compound & symmetry & theory & remark & ΔE vs. competing phases [meV atom⁻¹] \\
\hline
Nb4Au & Fmmm & r2SCAN & with spin-orbit coupling & 47 \\